First-principles data

DFT (LDA) predicts that Cu2In2TeS3 (C2) has a max. Γ phonon freq. (computed cell) of 313.7 cm^-1 and a formation energy referenced to the I-42d phases of CuInS2 and CuInTe2 of 25.09 meV atom⁻¹.
rVV10 predicts that CaSn3Se4 (Pm-3m) has a max. Γ phonon freq. (computed cell) of 159.9 cm^-1.
PET-MAD-S 1.6 (machine-learned potential) predicts that ordered Hf1.75Ti0.25N (Imm2) has a max. Γ phonon freq. (computed cell) of 585.1 cm^-1.
DFT (r2SCAN) predicts that K3RbAu2P2 (Pm) has a max. Γ phonon freq. (computed cell) of 314.4 cm^-1.
DFT (r2SCAN) predicts that V (Im-3m) has a max. Γ phonon freq. (computed cell) of 267.5 cm^-1, an isotropic Poisson ratio (VRH) of 0.427, a vL (polycrystal) of 6.073 km s⁻¹, an isotropic aggregate VS of 2.172 km s⁻¹ and a ΘD (elastic) of 310.1 K. As measured, V (Im-3m) has a Poisson's ratio of 0.365 (isotropic mean value), a longitudinal speed of sound of 6023 m/s (293 K), a transverse speed of sound of 2774 m/s (293 K) and a Debye temperature of 390 K (bcc, mean value).
PET-OMat-S (machine-learned potential) gives HgBe3S2Te2 (Cm) a max. Γ phonon freq. (computed cell) of 649.7 cm^-1.
hybrid DFT (HSE06) predicts that Ga3AlP3N (Pmm2) has a max. Γ phonon freq. (computed cell) of 545.9 cm^-1.
SOGGA predicts that LaLuSe2F2 (Amm2) has a max. Γ phonon freq. (computed cell) of 436.3 cm^-1.
r2SCAN+D3(BJ) predicts that ordered HfBr2.5Cl0.5 (Amm2) has a max. Γ phonon freq. (computed cell) of 280.7 cm^-1.
PET-OMAD-S (machine-learned potential) gives CaAuSb (Amm2) a max. Γ phonon freq. (computed cell) of 197.2 cm^-1.
rVV10 gives TlHTe (P-1) (remark: doubtful: it relaxed to a cell whose proportions differ from the given one's by over 8%) a max. Γ phonon freq. (computed cell) of 4206 cm^-1.
DFT (r2SCAN) gives Ag2LiAsTe2Se2 (C2) a max. Γ phonon freq. (computed cell) of 386.5 cm^-1 and a formation energy referenced to the I-4 phases of Ag2LiAsSe4 and Ag2LiAsTe4 of 8.700 meV atom⁻¹.
SevenNet-0+D3(BJ) (machine-learned potential) predicts that CaFCl (R-3m) has a max. Γ phonon freq. (computed cell) of 314.4 cm^-1.
DFT (r2SCAN) predicts that MgNiO2 (Pmmm) (-1.5% uniaxial strain along [001]) has a max. Γ phonon freq. (computed cell) of 563.6 cm^-1, a largest on-site spin moment of 1.574 Bohr magnetons, a strain energy per atom of 2.109 meV atom⁻¹ and a longitudinal stress in uniaxial tension (+) or compression (−) of -5.143 GPa.
PET-OMat-S (machine-learned potential) predicts that LaCo3Al2 (P6/mmm) has a max. Γ phonon freq. (computed cell) of 400.6 cm^-1.
DFT (r2SCAN) gives Lu2Si2O7 (C2/m) a max. Γ phonon freq. (computed cell) of 1107 cm^-1.